Formula; Case; Functional; Remark; Result
hydroxylated HfO2 (monoclinic) (-111), 2.3 terminal + 2.3 bridging OH/nm^2; reaction O-H* + FeCp2 → O-Fe(C5H5)* + CpH (first ligand exchange), 1.31 nm² cell; r²SCAN+rVV10; its electronic state is in doubt; "ZPE correction to the activation barrier, relative to the adsorbed state -0.18 eV; ZPE(TS) − ZPE(separated reactants) -0.17 eV"
otherwise clean Ge(001)-(2×1) surface; "reaction NH* → N* + H* (decomposition of an adsorbed fragment; the group's H moves to a surface Ge atom that is two bonds from its site) bridging the two atoms of one dimer (Ge and Ge), 2.56 nm² cell"; r²SCAN+rVV10; "other bonds change too; the surface rearranged as it relaxed"; zero point energy correction to the activation barrier from the path's start -0.17 eV
β-Si3N4(0001) surface with 6.0 NH2/nm² and 6.0 NH/nm²; "reaction N-SiH2(NHtBu)* + N → N-SiH(NHtBu)* + NH (hydrogen abstraction by a radical; following N-H* + SiH2(NHtBu)2 → N-SiH2(NHtBu)* + tBuNH2; the grafted Si is bonded to one NH of the surface), 1.50 nm² cell"; r²SCAN+rVV10; -; "ZPE correction to the activation energy relative to the adsorbed state -0.12 eV; ΔZPE (separated reactants → transition state) -0.11 eV; ΔZPE (separated reactants → separated products) -0.06 eV"
a-SiO2 (1.4 free OH nm⁻²); etch step (*O)3SiF + HF(g) + NH3(g) → (*O)2SiF2 + *OH + NH3(g) (HF breaking the Si-O back bond, with NH3 as the proton's relay), at the Si that starts bonded to F at 1.58, O at 1.62, O at 1.64 and O at 1.66 Å, whose 1.66 Å bond breaks, 1.45 nm² cell; r²SCAN+rVV10; "one patch of a glass that a learned potential made; one site of one small amorphous model; the saddle covers only a later part of the step; the surface is metastable, as it has a lower form"; "zero-point correction to the activation barrier (from the start of the path) -0.05 eV; ΔZPE (separated reactants → TS) 0.23 eV"
H/InN(0001), with the reaction site excluded from the H coverage; "reaction H2(g) + C2H5* → H* + C2H6(g) (exchange with a surface group; the molecule's H atom bonds to the surface group's C atom, and the rest of the molecule stays on the surface) at a surface In atom, H on three top atoms in four, a neighbouring In bears H, 1.30 nm² cell"; r²SCAN+rVV10; -; "ZPE correction to the activation barrier, relative to the adsorbed state 0.01 eV; ZPE(TS) − ZPE(separated reactants) 0.08 eV; zero-point vibrational energy (ZPVE) correction to the adsorption energy of the reactant before it reacts 0.07 eV; ΔZPE of reaction (separated reactants → separated products) 0.17 eV"
otherwise bare GaP(110) surface; reaction CH3* + H* → CH4(g) (recombinative desorption) at two bonded surface atoms (Ga-CH3 and P-H), 1.25 nm² cell; r²SCAN+rVV10; -; "zero-point correction to the activation barrier -0.08 eV; ZPE correction to the reaction energy, to the separated products 0.02 eV"
H/GaN(0001), with the reaction site excluded from the H coverage; reaction SiH3* + H* → SiH4(g) (recombinative desorption) at two neighbouring top atoms (Ga-SiH3 and Ga-H), H on three top atoms in four, 1.05 nm² cell; r²SCAN+rVV10; "the saddle covers only a later part of the step; the surface rearranged as it relaxed"; zero-point correction to the activation barrier -0.05 eV
Si(100)-(2×1), with one H on each dimer atom; reaction Si-H* + Ta(NtBu)(NEt2)3 → Si-Ta(NtBu)(NEt2)2* + HNEt2 (ligand exchange on a hydrogen-ended surface), 1.18 nm² cell; r²SCAN+rVV10; crowded by its periodic images; "ZPE correction to the activation energy relative to the adsorbed state -0.04 eV; ΔZPE (separated reactants → transition state) -0.05 eV"
bare (001) surface of monoclinic WO3; reaction TiCl4 → TiCl3* + Cl* (dissociative adsorption), 1.08 nm² cell; r²SCAN+rVV10; -; "ZPE correction to the activation barrier, relative to the adsorbed state -0.01 eV; ZPE(TS) − ZPE(separated reactants) 0.02 eV; zero-point vibrational energy (ZPVE) correction to the adsorption energy of the reactant before it reacts 0.03 eV; ΔE_ZPE of the product state, referenced to the separated reactants 0.03 eV"